Task: estimate the LAK ΔSCF on r²SCAN geometries result for a Zn atom (with a share of the trapped electrons; neighbours O at 1.97, 2.09 and 2.11 Å; nearest metal Ga at 2.49 Å; 1.76 Å from the defect) at an O vacancy (charge 0; the missing O was bonded to 1 In, 1 Ga and 1 Zn; nearest metals Ga at 1.4 Å, Zn at 1.8 Å, In at 2.2 Å, Zn at 3.0 Å and In at 3.5 Å) in low-density amorphous InGaZnO4 (5.24 g/cm³) (remark: not checked against measurements; a learned potential made the glass).
Answer: zinc 2p core-level binding energy minus its mean value in the film without defects -0.14 eV